Ni$_{3}$Pt in I4/mmm by r2SCAN with spin–orbit coupling => orbital moments (spins along c, Pt) 0.114 μB
LaMnGa$_{3}$ in I$\bar{4}$m2 by r2SCAN with spin–orbit coupling => orbital moments (spins along c, Mn) 0.010 μB, orbital moments (spins along a, Mn) 0.007 μB
Mg5VO6 in C2/m by r2SCAN with spin–orbit coupling => orbital moments (spins along [1 0 0.16], V) -0.022 μB, orbital moments (spins along [0.18 0 1], V) -0.022 μB
Co$_{6}$AlGe in P4/mmm by r2SCAN with spin–orbit coupling => orbital moments (spins along c, Al) -0.003 μB, orbital moments (spins along a, Al) -0.002 μB
Zr$_{2}$Co$_{3}$Ru in R$\bar{3}$m by r2SCAN with spin–orbit coupling => orbital moments (spins along c, Zr) -0.022 μB, orbital moments (spins along c, Ru) 0.038 μB, orbital moments (spins along a, Zr) -0.023 μB, orbital moments (spins along a, Ru) 0.027 μB
NiPd$_{2}$Pt$_{2}$ in R$\bar{3}$m by r2SCAN with spin–orbit coupling => orbital moments (spins along c, Ni) 0.044 μB, orbital moments (spins along c, Pd) 0.041 μB, orbital moments (spins along c, Pt) 0.053 μB, orbital moments (spins along a, Ni) 0.000 μB, orbital moments (spins along a, Pd) 0.027 μB, orbital moments (spins along a, Pt) 0.085 μB
MnZn$_{6}$Al in P4/mmm by r2SCAN with spin–orbit coupling => orbital moments (spins along c, Mn) 0.010 μB, orbital moments (spins along a, Mn) 0.009 μB
Ti5FeRh4 in P4/mmm by r2SCAN with spin–orbit coupling => orbital moments (spins along c, Fe) 0.027 μB, orbital moments (spins along a, Fe) 0.026 μB
MoFeIr$_{6}$ in P4/mmm by r2SCAN with spin–orbit coupling => orbital moments (spins along a, Mo) 0.015 μB, orbital moments (spins along c, Fe) 0.091 μB
Zr$_{2}$FeRh in P4/mmm by r2SCAN with spin–orbit coupling => orbital moments (spins along c, Zr) -0.010 μB, orbital moments (spins along a, Zr) -0.011 μB, orbital moments (spins along a, Fe) 0.029 μB
GdLu(PO$_{4}$)$_{2}$ in I$\bar{4}$m2 by r2SCAN with spin–orbit coupling => orbital moments (spins along c, Gd) 0.015 μB, orbital moments (spins along a, Gd) 0.014 μB
La$_{2}$MgMnO$_{6}$ in R$\bar{3}$ by r2SCAN with spin–orbit coupling => orbital moments (spins along [−0.17 0.22 1], Mn) -0.014 μB, orbital moments (spins along [0.84 1 −0.01], Mn) -0.012 μB
Ni12RhGa3 in P4/mmm by r2SCAN with spin–orbit coupling => orbital moments (spins along c, Rh) 0.057 μB, orbital moments (spins along a, Rh) 0.072 μB
Cr$_{4}$TiTe$_{8}$ in P$\bar{3}$m1 by r2SCAN with spin–orbit coupling => orbital moments (spins along c, Ti) -0.010 μB, orbital moments (spins along a, Ti) -0.012 μB